{"compound": "Hf4MoPd", "space_group": "No. 123", "system": "yttrium replacing hafnium (YHf) (next to 9 Hf, 1 Mo and 4 Pd), 1 in every 16 substituted", "method": "DFT-HSE06", "electronic density of states near the Fermi level (within about 0.4 eV) [states/eV per atom]": 0.969}
{"compound": "Mg9InGa2", "space_group": "No. 123", "method": "DFT-r2SCAN", "formation energy per atom [eV atom⁻¹]": -0.1}